1. ordered LiI0.2Cl0.8 (R-3m): hybrid DFT (HSE06) calculated E_gap 4.23 eV